Computed values

We ran DFT-PBEsol on TaNbV2O10 (space group Pm) (remark: doubtful: it relaxed to a cell whose proportions differ from the given one's by over 8%) and found that its energy relative to the composition-weighted average of TaVO5 and NbVO5 in their P2/m forms is 0.124 meV atom⁻¹.